compound, symmetry, method, computed bandgap energy [eV]
K2Cd(N3)4, C2/m, DD-r2SCANH with spin-orbit coupling, 6.13